Within GGA-PBEsol, Hf at the Σ3 (111)[1-10] symmetric tilt grain boundary of bcc Mo (one solute atom per 0.69 nm²) (remark: the same calculation in r2SCAN missed its lab check) is found to have an E_seg at the most favorable segregation site, relative to a substitutional site in bulk Mo (negative if bound) of -0.33 eV.